First-principles data

According to WC, orthorhombic MoWVGe6 (Fmm2) has a N(E) within ~0.2 eV of E_F of 0.392 states/eV per atom. According to MACE-MPA-0 (machine-learned potential), hexagonal RuLaMg (P-62m) has a V/N of 22.2 Å³ per atom. According to r2SCAN, As_Sb in trigonal PtSbSe (P3m1) (1/9 substitution) has a N(E) within ~0.4 eV of E_F of 0.415 states/eV per atom. At the PBEsol level, AuCu2GaTe4 (I-42m) shows a N(E) within ~0.4 eV of E_F of 0.515 states/eV per atom. According to LDA, the (110) surface of MgMnAu2 (P4/mmm) (11.3 Å film) has a N(E) within ~0.2 eV of E_F of 0.474 states/eV per atom, a near-E_F spin polarization of -38.20 % and a maximum site-projected spin moment of 3.836 μ_B. According to optPBE-vdW, Ir4NbSn7 (Immm) (close pair) has a N(E) within ~0.4 eV of E_F of 0.390 states/eV per atom. At the LDA level, monoclinic GaBaLiP2 (100) (C2/m) (t_film = 16.2 Å) shows an electron affinity χ of 3.14 eV. According to PBEsol, tetragonal Ni2Mn (001) (I41/amd) (t_film = 21.5 Å) has an electron work function of 4.68 eV.